Calculated properties

[PBEsol] Ru(0001), with a quarter layer of O in hcp hollows (2×2), band of the C-H stretch of CH bonded to two C and Pt (the higher in wavenumber of 2 such; 3 modes per cell) at the reacting site after the step Pt(MeCp)Me3 → Pt(MeCp)Me2* + Me*, 1.0 nm² cell (remark: the product may have lower forms): mean length of the stretching bonds = 1.091 Å
[RPBE on r²SCAN geometries] ZrSi₂ [Cmcm], Mn incorporated on the Zr sublattice, rich limits set by the pure elements or spontaneous vacancies, ignoring other compounds (remark: not checked against measurements): solution energy (Zr-rich, Mn from bulk Mn) = 2.39 eV, solution energy (Si-rich, Mn from bulk Mn) = 0.73 eV
[r²SCAN on r²SCAN+rVV10 geometries] bare C54-phase TiSi₂(001), surface Si atom (bonded to 2 Si and 4 Ti, and to Ru of the adsorbate; level with the adsorbate-free surface's top heavy atom) beside intact adsorbed RuCp2, coverage 0.64 per nm² (remark: the thin slab distorts; the surface is metastable, as it has a lower form; partly dissociated, with a bond stretched by over 18%; a bond of the surface opens): Bader charge of Si (ground state) = -0.13 e, Bader charge of Si (with the core hole, counting its charge) = -0.90 e
[r2SCAN] VC [Fm3̄m], in tension along [111], other stresses relaxed (remark: run without spin, though a magnetic state lies lower at the highest stress): lowest phonon frequency (over a small supercell's wavevectors without the translations, negative if imaginary, at 5% tensile strain) = 3.67 THz, lowest phonon frequency (over a small supercell's wavevectors without the translations, negative if imaginary, at 7.5% tensile strain) = 2.57 THz
[r2SCAN] HfZrO4 [Pc], C on O's site next to Si on Hf's site, polar orthorhombic phase, Hf and Zr in alternate (001) planes, charge -2, at a 4-fold site of O, C1 symmetry (remark: the structure may be metastable in r2SCAN): mean distance from Si to 3 O neighbours (for the defect's Si) = 1.692 Å, bond length C-Si (at the defect) = 1.817 Å, net spin moment = 0 μB
[r2SCAN] interstitial O at the coincidence interface of Si-terminated NiSi2(111) with N-terminated TiN(111), most stable site, one solute atom per 0.88 nm², matched at 7:12 surface cells, rotated by 10.9°, TiN strained by -2.8% and -2.8% (remark: an idealized interface, with no sites tried inside the TiN): shortest O-Si distance from the solute = 1.68 Å, Voronoi volume of the O solute = 11.3 Å³
[LAK ΔSCF on r²SCAN geometries] W(110)/m-HfO₂(010)/W(110) stack with 5.6 extra O atoms per nm², added C atom (bonded to 3 W at 2.03 to 2.54 Å and 2 Hf at 2.23 to 2.36 Å; 1.5 Å outside the electrode's outer plane) at C on O's site (1.5 Å outside the electrode's outer plane) in a stack (remark: atoms' shifts narrowly missed their lab check; one small model of the interface; the oxide's binding energies are probably too high): core-level C 1s binding energy (from the Fermi level, calibrated to one measured line) = 282.18 eV
[binary-encounter-Bethe (BEB) theory on G0W0 levels//ωB97X-D3(BJ)] gaseous OsH4, name: osmium tetrahydride (remark: not checked against measurements): peak total electron-impact ionization cross section = 8.86 Å², electron energy at the peak of the ionization cross section = 65 eV
[DD-PBE0 on HSE06 geometries] hexagonal GaN, pair made of Be incorporated on the Ga sublattice and a vacancy on the N sublattice, charge +1, spin 1/2, about C3v symmetry, nucleus: Ga with 3 N at 1.90 to 1.91 Å, with the most spin, mean of 3 alike (remark: this charge is never the stable one): quadrupole coupling eQVzz/h of ⁶⁹Ga = 76.5 MHz, net spin on the atom (in its Voronoi cell) = 0.189 electrons
[RPBE//r²SCAN+rVV10] α-cristobalite SiO₂(101) surface with a single-silanol density of 4.9 nm⁻², reaction O-H* + Ni(EtCp)2 → O-Ni(EtCp)* + EtCpH (first ligand exchange), 1.63 nm² cell (remark: r2SCAN+rVV10 missed its lab check on barriers; a higher saddle may lie on the way): activation barrier (from the adsorbed state) = 1.37 eV, transition-state energy (relative to the separated reactants) = 1.72 eV, reverse barrier (from the adsorbed products) = 0.46 eV, overall barrier (largest rise from any state to a later one, desorption included) = 1.72 eV
[RPBE] single Au atom adsorbed on the Pt(111) surface at a biaxial tensile strain of 1.5% (remark: the same calculation in r2SCAN+rVV10 missed its lab check on metal adatoms; the program warned about an electronic state): adsorption energy from the free atom (negative if bound) = -2.425 eV
[r2SCAN] zinc blende ZnSe [F4̄3m], zinc divacancy, in its lowest form at each charge (remark: the pair may not be bound; not checked against measurements): relaxation volume (charge -3, Fermi level at the valence band top) = -21.2 Å³, relaxation volume (charge -3, Fermi level at the conduction band bottom) = -52.7 Å³, slope of the formation energy with tensile biaxial strain in the (001) plane (charge -3, Fermi level at the valence band top, minimum over orientations) = 64 meV/%, slope of the formation energy with tensile biaxial strain in the (001) plane (charge -3, Fermi level at the valence band top, maximum over orientations) = 85 meV/%, slope of the formation energy with tensile strain under uniaxial stress along [110] (charge -3, Fermi level at the valence band top, minimum over orientations) = 23 meV/%, slope of the formation energy with tensile strain under uniaxial stress along [110] (charge -3, Fermi level at the valence band top, maximum over orientations) = 63 meV/%
[HSE06-D3//r²SCAN+rVV10] MoCl₅ on hydroxylated bixbyite Y₂O₃(111) with 3.1 bridging OH per nm², coverage 0.52 per nm², intact (remark: not checked against measurements; at best metastable, as a reacted form is lower in r2SCAN+rVV10; a bond of the surface opens): adsorption energy (negative if bound) = -4.27 eV
[LAK on r²SCAN geometries] a-In–Ga–Zn–O with cation ratio In:Ga:Zn = 1:1:4, O atom (bonded to 2 In and 2 Zn; 2.64 Å from the defect) at interstitial H (charge -1; as H on metal; nearest metals Zn at 1.6 Å, Zn at 1.7 Å, In at 2.9 Å, In at 2.9 Å and Zn at 3.0 Å) (remark: such values missed their lab check; a learned potential made the glass; usually not the lowest form at this charge): quadrupole coupling C_Q of ¹⁷O = -1.66 MHz
[HSE06] β-Ga₂O₃, pair made of N incorporated on the O sublattice and Zn incorporated on the Ga sublattice, charge +2, spin 1, on the Ga site with 4 O at a mean 1.84 Å and the O site with 3 Ga at a mean 1.91 Å, about C1 symmetry, nucleus: N with 1 O at 1.27 Å and 1 Zn at 2.20 Å, part of the defect and with the most spin (remark: the ground state is unsure): isotropic ¹⁴N hyperfine coupling a = 23.3 MHz, axial ¹⁴N hyperfine coupling b (A∥ = a + 2b) = -19.1 MHz, quadrupole coupling eQVzz/h of ¹⁴N = 2.00 MHz, field-gradient asymmetry η = 0.79, net spin on the atom (in its Voronoi cell) = 1.324 electrons, net s spin on the atom (in its PAW sphere) = 0.033 electrons
[binary-encounter-Bethe (BEB) theory on G0W0 levels//ωB97X-D3(BJ)] gaseous AlMe2(NMe3), name: dimethyl(trimethylamine)aluminium (remark: not checked against measurements): electron energy at the peak of the ionization cross section = 67 eV
[r2SCAN] amorphous In-Ga oxide (In:Ga = 3:1), In atom (bonded to 6 O; to 7 O without the defect; 2.58 Å from the defect) at interstitial H (charge +1; as a hydroxyl; nearest metals Ga at 2.5 Å, In at 2.5 Å, In at 2.6 Å, In at 2.6 Å and In at 3.1 Å) (remark: not checked against measurements; a learned potential made the glass; without the cell's charged background, about 0.2 eV higher per unit of positive charge; with the core hole its sign may differ): initial-state In 1s binding-energy shift (relative to its element's mean in the defect-free film) = -0.05 eV, initial-state In 1s binding-energy shift (relative to the same atom without the defect) = -0.18 eV
[RPBE//rev-vdW-DF2] surface reaction MoOCl₃_ads → MoOCl₂_ads + Cl_ads on Mo(110) with 7.1 × 10¹⁴ cm⁻² of preadsorbed CH₃, 1.12 nm² cell (remark: the layer rearranges into a higher form than its reference, and a lower one may exist; the barrier may be too high, as the path starts above the reactants' lowest state; the saddle has no imaginary mode on a rigid slab; an earlier saddle may be higher): activation barrier from the adsorbed reactant = 1.21 eV
[ωB97M-V/SMD//B3LYP-D4 with 12 explicit outer waters] [Ir(C₃H₄N₂)(H₂O)₅]3+ cation in aqueous media, octahedral, singlet, ligand bound by 1 ring N, protonated at ring N; ligand, in any protonation state: imidazole (remark: a structure keeps a stray imaginary mode): total intrinsic atomic orbital charge on the outer waters = 0.86 e
[r²SCAN ΔSCF] a-In–Ga–Zn–O with cation ratio In:Ga:Zn = 3:1:1, Zn atom (neighbours O at 1.97, 2.00 and 2.01 Å; H at 1.67 Å; nearest metal Zn at 3.29 Å; 1.67 Å from the defect) at an O vacancy holding two H (charge 0; as two H on metals; the missing O was bonded to 3 In and 1 Zn; nearest metals In at 2.1 Å, In at 2.1 Å, Zn at 2.3 Å, In at 2.5 Å and Zn at 2.9 Å) (remark: not checked against measurements; a learned potential made the glass): core-level Zn 2p binding-energy shift (relative to its element's mean in the defect-free film) = -0.03 eV
[ωB97X-D3(BJ)] an intermediate of the gas-phase ligand exchange NiCp(NO) + AlCl3 → NiCl(NO) + AlCpCl2, singlet, with both the old and the new bonds (remark: spin-contaminated): entropy at 298 K and 1 bar relative to the separated reactants = -151.3 J/(mol K), Ni-Cl distance (additional bond between the two reactants) = 2.45 Å, Ni-Cl Mayer bond order (additional bond between the two reactants) = 0.37, total Hirshfeld charge on the first reactant's atoms = 0.10 e, magnitude of the net spin population on the first reactant's atoms = 0.05
[r2SCAN] CeO2 [Fm-3m], fluorite-type structure, in shear on (001) along [100], other stresses relaxed: strain energy (at 1.4% shear strain) = 0.4 meV/atom, strain energy (at 3.5% shear strain) = 2.8 meV/atom, strain energy (at 7% shear strain) = 11.2 meV/atom, strain energy (at 10.5% shear strain) = 25.3 meV/atom, strain energy (at 14% shear strain) = 44.9 meV/atom, strain energy (at 17.5% shear strain) = 69.8 meV/atom
[PBEsol on HSE06 geometries] monoclinic HfO2 [P21/c], Zr on Hf's site next to interstitial H, charge 0, spin 1/2, about C1 symmetry, nucleus: Hf with 7 O at 2.04 to 2.26 Å, 5.67 Å from the atom with the most spin (remark: hardly checked against measurements for such a metal; this charge is never the stable one; the isotropic part lacks core polarization): isotropic ¹⁷⁷Hf hyperfine coupling a = 11.1 MHz, axial ¹⁷⁷Hf hyperfine coupling b (A∥ = a + 2b) = -0.32 MHz
[rev-vdW-DF2] sublimation 1/2 Fe2(hmds)2(NHtBu)2(s) → FeC10H28N2Si2(g), molecular crystal, space group P21/c, 2 formula units per primitive cell, an ordered model of a disordered crystal (remark: this method missed its lab check on differences between like compounds; the crystal's bond lengths may be wrong, to judge by measurements; this functional's sublimation energies depend on the pseudopotentials): static sublimation energy (no vibrations) = 199.6 kJ/mol, sublimation enthalpy at 298 K (estimated as the static energy minus 2RT) = 194.7 kJ/mol